Calculated properties

We ran r2SCAN meta-GGA on an In atom (neighbours O at 2.13, 2.15, 2.17, 2.18, 2.22 and 2.45 Å; nearest metal In at 3.22 Å; 4.48 Å from the defect) at an O vacancy (charge +1; the missing O was bonded to 2 In and 1 Zn; nearest metals In at 2.0 Å, In at 2.0 Å, Zn at 2.2 Å, Zn at 3.1 Å and Ga at 3.1 Å) in amorphous InGaZnO4 of low density (5.24 g/cm³) (remark: not checked against measurements; a learned potential made the glass; this method's Ga and In couplings were 30 to 70% too small in two measured radicals; the isotropic part lacks core polarization; this form is never the stable one in HSE06) and found that its isotropic hyperfine parameter a for In-115 is 90.2 MHz, its principal ¹¹⁵In hyperfine coupling constant of least magnitude is 88.4 MHz, its intermediate-magnitude principal value of the ¹¹⁵In hyperfine tensor is 88.9 MHz and its principal ¹¹⁵In hyperfine coupling constant of greatest magnitude is 93.2 MHz. We ran HSE06 ΔSCF on r2SCAN+rVV10 geometries on a Cl atom (bonded to Si of the surface) of reacted Si2Cl6 (split into Cl5Si2 (on O) and Cl (on Si)) on dried amorphous SiO2, with strained, exposed Si and 1.4 free OH per nm² (coverage 0.69 per nm²) (remark: its lab check passed, but had no case like this; one small patch, and a learned potential made the glass; the surface is metastable, as it has a lower form; other products may be lower) and found that its Cl 2p3/2 BE (vs. E_vac of the adsorbate-free surface, one-point calibration to experiment) is 205.93 eV. We ran harmonic transition-state theory on optB88-vdW//rev-vdW-DF2 on conversion of surface-bound cyclo[CCHCHCHCHCH] to cyclo[CCCHCHCHCH] by O adatoms, with OH* as co-product, on Ru(0001) (remark: the same calculation in rev-vdW-DF2 missed its lab check on barriers) and found that its log10 of the forward rate constant in site⁻¹ s⁻¹ at 200 °C and unit coverages is -5.3, its log10 of the forward rate constant in site⁻¹ s⁻¹ at 300 °C and unit coverages is -2.0, its log10 of the forward rate constant in site⁻¹ s⁻¹ at 400 °C and unit coverages is 0.2 and its log10 k_b (s⁻¹ per site, unit coverages) at 300 °C is 5.4. When gaseous Zn(OSiH3)⁺ (singlet, cation of: (siloxo)zinc) is calculated with ωB97X-D3(BJ) (remark: the ion is at best metastable), the Hirshfeld charge on Zn is 1.12 e and the Hirshfeld charge on the siloxo ligand is -0.12 e. We ran r2SCAN + Boltzmann transport on Ru adatom on fcc Rh(111), one per surface cell (100 Å² surface cell) (remark: this method missed its lab check) and found that its drift-momentum loss fraction 1 − p on electron scattering (specular = 0) is 0.844, its (ρ_film − ρ_0)·t/2 for a thick film with two identical surfaces is 4.38 μΩ cm nm, its non-specular (diffuse) scattering cross section per defect is 21.1 Å² and its defect contribution to resistivity times film thickness, relative to the clean surface and normalized to 1 defect/nm² is 1.09 μΩ cm nm. We ran DD-PBE0 on HSE06 geometries on the vacancy-N pair (V_O–N_O) in alpha-Al₂O₃ (No. 167) (charge 0, spin 1/2, about C1 symmetry, nucleus: O with 4 Al at 1.88 to 2.00 Å, 1.94 Å from the atom with the most spin) and found that its isotropic part of the ¹⁷O hyperfine tensor is -29.3 MHz, its A_dip(¹⁷O) (A∥ = A_iso + 2A_dip) is -4.42 MHz, its ¹⁷O quadrupole coupling constant is 2.95 MHz and its integrated spin magnetization in the atom's Voronoi volume is 0.030 electrons. We ran HSE06 ΔSCF on r2SCAN+rVV10 geometries on a C atom (bonded to 3 H and C; one of 4 alike) of intact adsorbed SiH3(NiPr2) on bare Si(100), with buckled dimers (p(2×2)) (coverage 0.85 per nm²) (remark: its lab check passed, but had no case like this; at best metastable, as a reacted form is lower) and found that its C 1s BE (vs. E_vac of the adsorbate-free surface, one-point calibration to experiment) is 289.91 eV. We ran r2SCAN meta-GGA on P42/nmc tetragonal ZrO₂, Sr on 3.12% of cation sites, compensating O vacancies on 1.56% of O sites (clamped to the polar phase's (001) plane at -2% biaxial strain, in its own lowest orientation, one quasi-random Zr31SrO63 cell) (remark: not checked against measurements) and found that its average high-frequency dielectric constant ε_∞ is 5.01. When Gd+Ta co-substituted ZrO₂ with the tetragonal P42/nmc structure (cation-site fractions: 6.25% Gd, 6.25% Ta) (stress-free, one quasi-random Zr28Gd2Ta2O64 cell) is calculated with r2SCAN+rVV10 (remark: not checked against measurements), the average high-frequency dielectric constant ε_∞ is 5.08. We ran rev-vdW-DF2//r2SCAN+rVV10 on the reaction Hf(hfac)3* + F* → Hf vacancy + HfF(hfac)3(g) at a top Hf atom (originally bonded to 6 F) on amorphous HfOF₂ (a-HfOF₂) (1.39 nm² cell) (remark: not checked against measurements; a state may be metastable; crowded by its periodic images; one site of one small amorphous model) and found that its E_des(etch product) is 1.71 eV. When C on N's site in β-Si3N4 (P63/m) (2c (on the threefold axis) N site, charge -1) is calculated with r2SCAN meta-GGA, the on-site force constant of C along the softest direction is 8.5 eV/Å², the on-site IFC of C (intermediate axis) is 46.6 eV/Å² and the largest eigenvalue of the on-site force-constant matrix of C is 46.6 eV/Å². When a free-standing (111) film of 5 cation layers cut from polar orthorhombic (Pca21) Hf0.5Zr0.5O2 (polar axis c, Hf and Zr in alternate planes, 1×2 cell, with 3 × (OH⁻ added on the positive face and H⁺ added on the negative face) per 91 Å² cell) is calculated with r2SCAN on r2SCAN+rVV10 geometries (remark: not checked against measurements), the energy of the parent bulk crystal relative to the bulk monoclinic (P21/c) phase is 54.6 meV per cation. When the removal of one surface atom as Ni(g) on H/Ni(111) with 4.8 H atoms nm⁻² adsorbed on the originally clean surface (0.62 nm² cell) is calculated with r2SCAN+rVV10 (remark: not checked against measurements; an upper bound; its electronic state is in doubt), the removal energy at the easiest site found, with any ligands taken from the surface is 6.04 eV. When wz-AlN:Be,Sn with 8.33% Be and 8.33% Sn as percentages of all cation sites (stress-free, one quasi-random Al40Be4Sn4N48 cell) is calculated with HSE06 hybrid DFT (remark: this method missed its lab check), the calculated band gap E_g (counting any defect levels) is 4.0 eV. When one W atom on free-standing pristine monolayer 1H-MoS2 is calculated with RPBE on r2SCAN+rVV10 geometries (remark: not checked against measurements; assumes that the spin changes freely; a lower state that displaces an atom of the sheet isn't counted), the out-of-plane migration barrier through the layer, starting at the deepest site is 3.11 eV. We ran r2SCAN+rVV10 on a full inhibitor layer of C6H6 (bound by C6H6 → C6H5* + ½ H2) on clean W(110) (1.48 nm² cell, 2.7 molecules per nm²) and found that its largest opening diameter after removal of the most weakly bound molecule is 5.2 Å, its fraction of surface area covered by the molecules' vdW spheres is 0.86, its maximum gap diameter, d_max is 1.7 Å and its mean h_top of the molecules, measured from the surface is 2.9 Å. We ran transition-state theory on r2SCAN+rVV10 on tetrakis(dimethylamido)hafnium adsorbed on a full inhibitor layer of butyl(dimethylamino)dimethylsilane (bound by SiMe2(nBu)(NMe2) → SiC8H20N* + ½ H2; 1.3 per nm²), less one molecule per cell, on clean Cu(111) (1.48 nm² cell, gas at 10 Pa) (remark: not checked against measurements; with estimated vibrations) and found that its log₁₀ of the equilibrium fractional surface coverage of the undissociated molecule at 250 °C, reactions excluded is -4.9. We ran PBEsol ΔSCF on r2SCAN+rVV10 geometries on a Hf atom (in C9H24HfN3; bonded to 3 N, and to 3 O of the surface) of the adsorbed product of the step Hf(NEtMe)4 → Hf(NEtMe)3* + NEtMe* on bare (-111) surface of monoclinic ZrO₂ (coverage 0.75 per nm²) (remark: its lab check passed, but had no case like this; its calibration, in a metal, may not carry over; the product may have lower forms; less sure for a transition metal in a compound) and found that its Hf 4f7/2 BE (vs. E_vac of the adsorbate-free surface, one-point calibration to experiment) is 20.87 eV. We ran DFT-LDA on polar orthorhombic (Pca21) ZrO₂ with Ti on 6.25% of the cation sites ((001) film at +2% biaxial strain, one quasi-random Zr30Ti2O64 cell) (remark: not checked against measurements) and found that its mean strain-clamped static permittivity, electronic plus ionic is 28.9, its through-thickness static dielectric constant at fixed strain is 30.2, its average high-frequency dielectric constant ε_∞ is 5.61, its static relative permittivity ε_r along the long axis a at constant strain is 23.7, its ε_22^S (static) is 32.7 and its clamped static relative permittivity along the polar axis c is 30.2. We ran RPBE//rev-vdW-DF2 on the reaction Ni(dmap)2(g) + SiHCl3(g) + H2(g) → NiSi(s) + CH3N(CH3)CH2C(CH3)O(g) + CH3CHCH2(g) + CH3NCH2(g) + 3 HCl(g) + H2O(g) (dmap: 1-dimethylamino-2-propoxide) (remark: this method missed its lab check, putting depositions too far uphill) and found that its ZPE-uncorrected reaction energy (electronic energies only) is 1.36 eV, its Δ_rG at 200 °C, p_i = 1 bar for every gas is -2.46 eV, its Δ_rG at 300 °C, p_i = 1 bar for every gas is -3.19 eV and its Δ_rG at 400 °C, p_i = 1 bar for every gas is -3.91 eV. We ran PBE0-D3(BJ)/SMD//B3LYP-D4 on aqueous hydrolysis of the Si–O bond in the Al silicate model cluster Si(OH)₃-OAl(OH)₂(H₂O) with the assistance of H₃PO₄ (3 further explicit waters, etchant at 1 mol/L, associative path) (remark: this method missed its lab check; includes the metal's uptake of water; the metal may hold too few waters; forms with a further bridge, which can be much lower, were left out) and found that its TS4 Gibbs energy ΔG referenced to the separate reactants at 25 °C (Si–O bond rupture) is 48.8 kJ mol⁻¹ and its Gibbs free energy of the product complex relative to the separated reactants at 25 °C is 5.6 kJ mol⁻¹. When the reaction CH3N* → CH2N* + H* on Al-terminated Al3Ta(110) is calculated with rev-vdW-DF2, the C-H bond length in the transition state (breaking bond) is 1.77 Å, the modulus of the imaginary harmonic frequency of the transition structure on a rigid slab is 738 1/cm, the net adsorbate charge at the transition state from Bader analysis is -1.79 e and the ZPE(TS) − ZPE(reactant state) is -0.21 eV. We ran harmonic transition-state theory on rev-vdW-DF2 on the elementary step cyclo[CH(SiI₂)CHCHCHCH]_ads → Cp_ads + SiI₂_ads at the silicon-terminated Mo₃Si(110) surface (remark: this method missed its lab check on barriers; the barrier may be too low, as DFT didn't follow the whole path; the barrier may be far too high, as the path may not begin at the reactant's lowest pose) and found that its log10(k_1/s⁻¹), forward step, T = 200 °C is 2.9, its log10(k_1/s⁻¹), forward step, T = 300 °C is 4.8, its log10(k_1/s⁻¹), forward step, T = 400 °C is 6.2 and its log10 k_b (s⁻¹ per site, unit coverages) at 300 °C is 5.4. We ran r2SCAN+rVV10 on a freestanding (111)-oriented nonpolar Pbcn HfO₂ thin film with a thickness of 5 cation layers (indexed on a 4.9 × 5.7 × 5.2 Å cell, with 2 × (O replaced by 2 F) on each face per 48 Å² cell) (remark: not checked against measurements; the k-mesh can miss a band edge) and found that its ionisation energy I (mean of top and bottom faces) is 9.07 eV, its mean electron affinity of the two faces is 3.76 eV and its calculated band gap E_g (counting any surface states) is 5.3 eV.